Simulation summary

amorphous SiO2 after drying, with exposed, strained Si and a free OH coverage of 1.4 per nm², reaction Ge2H6 → Ge2H5* + H* (with the H going to the surface's O, opening one of the surface's Si-O bonds), 1.45 nm² surface unit cell
functional: r2SCAN+rVV10
remark: one patch of a glass that a learned potential made; the slab has a lower form
final-state (FS) bond length of the new H–O bond: 0.97 Å
final-state (FS) bond length of the new Ge–Si bond: 2.35 Å